{"formula": "diarsenic trisulfide", "sg": "C2/m, #12", "xc": "PBEsol+D3", "remark": "doubtful: it includes the strain energy of another functional's geometry", "ΔEf [eV per atom]": -0.25, "experiment": "As2S3 (α, orpiment, P21/c): formation enthalpy = -85.8 kJ/mol, or -0.178 eV/atom (298.15 K)"}
{"formula": "Ag₃CuIn₂Sn₂", "sg": "Pm, #6", "xc": "DFT (PBEsol)", "remark": "doubtful: it includes the strain energy of another functional's geometry", "ΔEf [eV per atom]": 0.05}
{"formula": "Mo₂As₃", "sg": "C2/m, #12", "xc": "SevenNet-l3i5 (machine-learned potential)", "ΔEf [eV per atom]": -0.30}
{"formula": "Ca2Mn2SiGe3", "sg": "Immm", "xc": "DFT (PBE)", "ΔEf [eV per atom]": -0.28}
{"formula": "Co₂NiCu₂", "sg": "Immm, #71", "xc": "SevenNet-0 (machine-learned potential)", "ΔEf [eV per atom]": 0.08}
{"formula": "CoRuNi2", "sg": "C2/m", "xc": "DFT (PBE)", "ΔEf [eV per atom]": 0.12}
{"formula": "ordered Zr₀.₂₅Ti₀.₇₅N", "sg": "Cmmm, #65", "xc": "r2SCAN+SOC", "ΔEf [eV per atom]": -1.90}
{"formula": "wurtzite SiGe", "sg": "P63mc", "xc": "PET-MAD-S 1.6 (machine-learned potential)", "ΔEf [eV per atom]": 0.03}
{"formula": "In₂Ga₂P₃As", "sg": "R3m, #160", "xc": "DFT (PBEsol)", "ΔEf [eV per atom]": -0.25}
{"formula": "AgCrZrSe₄", "sg": "P2/m, #10", "xc": "SevenNet-l3i5 (machine-learned potential)", "ΔEf [eV per atom]": -0.76}
{"formula": "NaLaHf₂O₆", "sg": "I4̄2m, #121", "xc": "MACE-MPA-0+D3(BJ) (machine-learned potential)", "ΔEf [eV per atom]": -3.50}
{"formula": "WS3", "sg": "P4/nmm", "xc": "DFT-LDA", "ΔEf [eV per atom]": -0.21}
{"formula": "In₃Al₂GaN₆", "sg": "P31m, #157", "xc": "PET-OMat-S (machine-learned potential)", "ΔEf [eV per atom]": -0.45}
{"formula": "InGa₃Te₂Se₂", "sg": "P3m1, #156", "xc": "PBE+D3(BJ)", "ΔEf [eV per atom]": -0.37}
{"formula": "ordered LiCl₀.₅I₀.₅", "sg": "R3̄m, #166", "xc": "PET-OMat-S (machine-learned potential)", "ΔEf [eV per atom]": -1.58}
{"formula": "ordered Ge₀.₃Si₀.₇", "sg": "Imm2, #44", "xc": "SevenNet-0 (machine-learned potential)", "ΔEf [eV per atom]": -0.01}
{"formula": "BSbO4", "sg": "P3121", "xc": "SevenNet-0 (machine-learned potential)", "ΔEf [eV per atom]": -1.65}
{"formula": "AlPTe₄", "sg": "I222, #23", "xc": "DFT-LDA", "remark": "doubtful: it includes the strain energy of another functional's geometry", "ΔEf [eV per atom]": 0.01}
{"formula": "Fe6PtNi5", "sg": "P4/mmm", "xc": "DFT (PBE)", "ΔEf [eV per atom]": -0.07}
{"formula": "NbTi₃O₈", "sg": "P6₃mc, #186", "xc": "SevenNet-l3i5 (machine-learned potential)", "ΔEf [eV per atom]": -2.81}
{"formula": "TlInCr₄O₉", "sg": "C2/m, #12", "xc": "PBE+U", "ΔEf [eV per atom]": -1.85}
{"formula": "lead metastannate", "sg": "Pnma, #62", "xc": "PW91", "remark": "doubtful: it includes the strain energy of another functional's geometry", "ΔEf [eV per atom]": -1.40}
{"formula": "Ga₂PN", "sg": "Ima2, #46", "case": "ordered, space group Ima2", "xc": "DFT-LDA", "ΔEf [eV per atom]": -0.41}
{"formula": "RbLuSeTe", "sg": "Pmm2", "xc": "PET-OMat-S (machine-learned potential)", "ΔEf [eV per atom]": -1.28}